Compound	Symmetry	Case	Theory	Ir–Ir bond length (most elongated bond, biaxial strain ε = 0%) [angstrom]	Ir–Ir bond length (most elongated bond, biaxial strain ε = 0.8%) [angstrom]	Ir–Ir bond length (most elongated bond, biaxial strain ε = 2%) [angstrom]	Ir–Ir bond length (most elongated bond, biaxial strain ε = 4%) [angstrom]	Ir–Ir bond length (most elongated bond, biaxial strain ε = 6%) [angstrom]
Ir	Fm-3m	in biaxial tension in (111), equal strains in the plane, free along its normal	r²SCAN	2.718	2.739	2.772	2.826	2.881